According to rev-vdW-DF2 on r²SCAN+rVV10 geometries, single platinum atom on free-standing graphene with a four-atom vacancy centred on one C with its three neighbours, its 6 edge atoms each bonded to one H (remark: the same calculation in r2SCAN+rVV10 missed its lab check; an electronic state is unsure) has an energy relative to the free atom (at the transition state for passing through) of -2.67 eV and an energy relative to an adatom on the pristine sheet (at the transition state for passing through) of -0.81 eV.
According to HSE06+rVV10 on r²SCAN+rVV10 geometries, one Ir atom on free-standing monolayer 1H-WS2 with one W vacancy (remark: the same calculation in r2SCAN+rVV10 missed its lab check; a lower path may be missing) has an energy relative to the free atom (at the transition state for passing through) of -10.32 eV and an energy relative to an adatom on the pristine sheet (at the transition state for passing through) of -7.63 eV.